Calculated properties

[HSE06 hybrid DFT] vanadium aluminum carbide MAX phase: average DOS within approximately ±0.4 eV of the Fermi level = 0.414 states/eV per atom
[optB88-vdW] In2AlTe4 (I-42m), neutral Te vacancy, 28-atom cell: average DOS within approximately ±0.4 eV of the Fermi level = 0.263 states/eV per atom
[GGA-PBEsol] Ir3Rh5 (P4/mmm): K_0 = 328 GPa
[rVV10] HfZrTi2S8 (C2/m): lowest zone-center optical phonon frequency (negative if imaginary) = -87.87 1/cm
[PET-OMat-S (machine-learned potential)] InAl2P2As (P63mc): Hill shear modulus = 35.08 GPa, E_Hill = 89.71 GPa, C11 = 113.3 GPa, C12 = 44.19 GPa, C13 = 39.52 GPa, C33 = 136.3 GPa
[PET-OMAD-S (machine-learned potential)] Hf2TaSe6 (R-3), ultrathin sheet, layer number N = 1 (remark: doubtful: it includes the strain energy of another functional's geometry): heat of formation = -1.10 eV per atom
[GGA-PBEsol] Ti4CrAlN2 (P-6m2): average DOS within approximately ±0.4 eV of the Fermi level = 0.662 states/eV per atom, spin polarisation in the vicinity of the Fermi level = -7.52 %, maximum spin magnetic moment on a single atom = 2.190 Bohr magnetons
[PET-OMat-S (machine-learned potential)] Co4V2Si3Ge (Amm2): volume per atom = 12.8 Å3/atom
[HSE06 hybrid DFT] Cd2Hg2STe3 (Pmm2): calculated maximum gap around the Fermi energy = 0.608 eV, calculated energy separation between the highest filled and lowest empty states = 0.608 eV
[EAM (force field)] Ti2Ag (I4/mmm), (101) surface, 5.6 Å film: surface energy per unit area = 1.36 J/m²
[rev-vdW-DF2] (10-10) ScTi2Zn6 surface (P6/mmm), thickness t = 12.7 Å: average DOS within approximately ±0.2 eV of the Fermi level = 1.021 states/eV per atom
[HSE06 hybrid DFT] (110) Mg2Sc2MnS6 surface (C2/m), thickness t = 10.4 Å: surface energy per unit area = 0.75 J/m²